{"formula": "CoPtO2", "sg": "R-3m", "xc": "r2SCAN + spin-orbit coupling + Boltzmann transport", "remark": "the same calculation in r2SCAN missed its lab check", "electron-phonon resistivity at 373 K along [100] [uOhm cm]": 2.84, "phonon-limited electrical resistivity along c at 373 K [uOhm cm]": 6940, "directionally averaged electron-phonon resistivity at 373 K [uOhm cm]": 4.26}